Computed values

formula, symmetry, case, theory, remark, result
Ti3GaC, P4/mbm, "(100) surface, 8.7 Å film", GGA-PBEsol, -, D(E) averaged from about 0.2 eV below to about 0.2 eV above EF 0.932 states/eV per atom
tetragonal Zn3Pd(100), I4/mmm, 7.5 Å film, r²SCAN, -, D(E) averaged from about 0.2 eV below to about 0.2 eV above EF 0.341 states/eV per atom
NiLaSi2, -, "thin film exposing the (11-20) face, about 8 Å thick (on the ordered crystal's own axes)", GGA-PBEsol, -, D(E) averaged from about 0.2 eV below to about 0.2 eV above EF 0.419 states/eV per atom
Ir2PdNi, R-3m, "(11-20) surface, 8.1 Å film", vdW-DF-cx, -, D(E) averaged from about 0.2 eV below to about 0.2 eV above EF 1.582 states/eV per atom
rhombohedral Co7Ir, R-3m, -, r²SCAN, -, D(E) averaged from about 0.2 eV below to about 0.2 eV above EF 0.803 states/eV per atom; spin polarization around the Fermi energy -63.37 %; largest atomic spin magnetic moment 2.022 μB
CaSn2, R-3m, "(11-20) surface, 8.8 Å film", r²SCAN, -, D(E) averaged from about 0.2 eV below to about 0.2 eV above EF 0.625 states/eV per atom
tetragonal Sn2YMg(100), I4/mmm, 6.8 Å film, GGA-PBEsol, -, D(E) averaged from about 0.2 eV below to about 0.2 eV above EF 0.488 states/eV per atom
orthorhombic MoV5, Cmmm, -, r2SCAN-L, -, D(E) averaged from about 0.2 eV below to about 0.2 eV above EF 1.445 states/eV per atom
monoclinic Ir2Ba2BGe2, C2/m, -, r2SCAN+SOC, -, D(E) averaged from about 0.2 eV below to about 0.2 eV above EF 0.336 states/eV per atom
cubic TaH2(111), Fm-3m, 5.2 Å film, TM, -, D(E) averaged from about 0.2 eV below to about 0.2 eV above EF 0.536 states/eV per atom
cubic GaCuPdIr, F-43m, -, optB88-vdW, -, D(E) averaged from about 0.2 eV below to about 0.2 eV above EF 0.349 states/eV per atom; average band velocity magnitude at EF 5.680 10⁵ m/s
BiAu2Pd2, -, "thin film exposing the (100) face, about 14 Å thick (on the ordered crystal's own axes), with Pt for the outermost Au", WC, "doubtful: the cells may differ in a second way, such as a distortion that only some of them made, so their differences needn't come from the stated change", D(E) averaged from about 0.2 eV below to about 0.2 eV above EF 0.552 states/eV per atom